crystal & symmetry & system & theory & remark & result & measured \\
\hline
CuInC2O6 & R-3 & - & GGA-PBEsol & doubtful & hole conductivity effective mass (directional harmonic mean) 4.587 m0 & - \\
Cs2NiF6 & Fm-3m & - & r2SCAN meta-GGA & - & hole conductivity effective mass (directional harmonic mean) 5.143 m0 & - \\
NaLaTi2O6 & I-42m & - & GGA-PBEsol & doubtful & hole conductivity effective mass (directional harmonic mean) 1.942 m0 & - \\
GaAlP2 & P3m1 & ε = +1% along [0001], all other strain components zero & GLLB-SC & - & hole conductivity effective mass (directional harmonic mean) 0.357 m0 & - \\
PbGeSi4N8 & Pm & - & DFT-LDA & - & hole conductivity effective mass (directional harmonic mean) 1.603 m0 & - \\
Se & P3_121 & - & GGA-PBEsol & - & hole conductivity effective mass (directional harmonic mean) 0.225 m0 & hole mass 1.4 m_e (trigonal, density-of-states) \\
In7AlP7As & Pm & - & r2SCAN meta-GGA & - & hole conductivity effective mass (directional harmonic mean) 0.198 m0 & - \\
GaAl3S6 & Cm & - & r2SCAN meta-GGA & doubtful & hole conductivity effective mass (directional harmonic mean) 0.593 m0 & - \\
YAlN2 & P-6m2 & - & PBE+D3(BJ)-ATM+SOC & doubtful & hole conductivity effective mass (directional harmonic mean) 0.217 m0 & - \\
Li2HfWO6 & C2 & ε = +1.6% along [001], all other strain components zero & GGA-PBE & doubtful & hole conductivity effective mass (directional harmonic mean) 2.463 m0 & - \\
NaHSeO4 & P2_1/c & - & LAK & doubtful & hole conductivity effective mass (directional harmonic mean) 6.352 m0 & - \\
MgSnO2 & P4mm & - & vdW-DF-cx & - & hole conductivity effective mass (directional harmonic mean) 1.648 m0 & - \\
TaVMoO8 & Cm & (100) biaxial strain, ε = -3% & GGA-PBEsol & - & hole conductivity effective mass (directional harmonic mean) 2.223 m0; energy relative to the unstrained structure 23.14 meV per atom; average in-plane normal stress (+ tensile, − compressive) -9.625 GPa & - \\
Y2ZrO5 & C2/c & - & SCAN & doubtful & hole conductivity effective mass (directional harmonic mean) 1.293 m0 & - \\
CdPbO2 & - & sheet & PBE+D3 & - & hole conductivity effective mass (directional harmonic mean) 0.617 m0 & - \\
Sc3InN4 & Pm-3m & - & WC & - & hole conductivity effective mass (directional harmonic mean) 0.545 m0 & - \\
In4AlP4As & Imm2 & - & PBE+D3(BJ) & - & hole conductivity effective mass (directional harmonic mean) 0.150 m0 & - \\
Li2NbBiO6 & R3 & - & GGA-PBE & - & hole conductivity effective mass (directional harmonic mean) 2.219 m0 & - \\
PbZnF4 & Cmc2_1 & - & r2SCAN meta-GGA & doubtful & hole conductivity effective mass (directional harmonic mean) 2.228 m0 & - \\
ZrPtS4 & P2/m & -3% biaxial strain in the (100) plane & rev-vdW-DF2 & - & hole conductivity effective mass (directional harmonic mean) 0.553 m0; energy relative to the unstrained structure 17.64 meV per atom; average in-plane normal stress (+ tensile, − compressive) -4.791 GPa & - \\
W4S5Se3 & P3m1 & (0001) biaxial strain, ε = -1% & GFN1-xTB (tight binding) & - & hole conductivity effective mass (directional harmonic mean) 0.783 m0; energy relative to the unstrained structure 2.538 meV per atom; average in-plane normal stress (+ tensile, − compressive) -2.331 GPa & - \\
Al2CS & P3m1 & - & DFT-LDA & - & hole conductivity effective mass (directional harmonic mean) 0.551 m0; arithmetic mean of the Voigt and Reuss shear moduli 62.02 GPa; VRH Young's modulus 154.5 GPa; elastic stiffness constant C11 231.1 GPa; elastic stiffness constant C12 72.20 GPa & - \\
cubic HfO2 & - & - & WC & - & hole conductivity effective mass (directional harmonic mean) 0.749 m0 & - \\
zinc-blende GeC & F-43m & (110)-plane biaxial strain: -2.25%, cell clamped out of plane & GFN1-xTB (tight binding) & - & hole conductivity effective mass (directional harmonic mean) 0.478 m0; energy relative to the unstrained structure 16.47 meV per atom; average in-plane normal stress (+ tensile, − compressive) -9.937 GPa & - \\